Calculated properties

Task: estimate the r2SCAN+D3(BJ) result for GaIn3Se2S2 [R3m] (-1% biaxial strain in the (0001) plane) (remark: without LO-TO splitting).
Answer: highest optical phonon frequency at Γ 299 cm⁻¹

Q: What does DFT-PBEsol give for Cd2PbS3 [Imm2] (+4.5% uniaxial strain along [001]) (remark: without LO-TO splitting)?
A: The highest optical phonon frequency at Γ is 284 cm⁻¹.

Task: estimate the DFT-PBEsol result for ZnHg3S2Te2 [Pmm2] (+2.4% biaxial strain in the (001) plane, other dimensions held) (remark: without LO-TO splitting).
Answer: highest optical phonon frequency at Γ 234 cm⁻¹

Task: estimate the SOGGA result for Zn2HgCdTe4 [P-42m] (remark: without LO-TO splitting).
Answer: highest optical phonon frequency at Γ 173 cm⁻¹